Computed values

Crystal	System	Theory	Remark	Result
clean Si(100)-p(2×2) surface with asymmetric dimers	surface Si atom (bonded to 3 Si, and to S of the adsorbate; 0.4 Å below the adsorbate-free surface's top heavy atom; one of 2 alike) beside intact adsorbed SF4, surface coverage 0.85 nm⁻²	r2SCAN+rVV10	at best metastable, as a reacted form is lower	shortest bond length Si-Si 2.35 Å; longest bond length Si-Si 2.38 Å; bond length Si-S (to the adsorbate) 2.36 Å
clean (001) face of TiSi2 in the C54 structure	surface Si atom (bonded to 2 Si and 3 Ti, and to O of the adsorbate; 0.1 Å below the adsorbate-free surface's top heavy atom) beside reacted H2O2 (split into OH (on Ti) and OH (on Si and Ti)), surface coverage 0.64 nm⁻²	r2SCAN+rVV10	the thin slab distorts; the surface is metastable, as it has a lower form; other products may be lower	shortest bond length Si-Si 2.44 Å; longest bond length Si-Si 2.51 Å; shortest bond length Si-Ti 2.52 Å; longest bond length Si-Ti 2.83 Å; bond length Si-O (to the adsorbate) 1.73 Å